First-principles data

periclase (magnesium monoxide), Cu_Mg, charge 0, spin 1/2, about D4h symmetry, nucleus: Mg with 6 O at 2.09 to 2.17 Å, 4.2 Å from the atom with the most spin, mean of 2 alike
functional: HSE06
remark: the isotropic part lacks core polarization
principal ²⁵Mg hyperfine value (smallest in size): -1.12 MHz
principal ²⁵Mg hyperfine value (middle in size): -1.12 MHz
principal ²⁵Mg hyperfine value (largest in size): -1.87 MHz